DFT results

r²SCAN, of the electrons alone, at long wavelengths predicts that Ca2GaAlO5 in Ima2 has a linear birefringence of 0.026 and an optical index n of 1.843. PBE0, of the electrons alone, at long wavelengths predicts that LuBO$_3$ in P6$_3$/m, No. 176 has a linear birefringence of 0.011 and an optical index n of 1.643. r²SCAN, of the electrons alone, at long wavelengths predicts that InGe$_2$P in Cm, No. 8 has a linear birefringence of 0.135 and an optical index n of 3.609. r²SCAN, of the electrons alone, at long wavelengths gives TiGeF6 in Cc a linear birefringence of 0.065 and an optical index n of 1.610.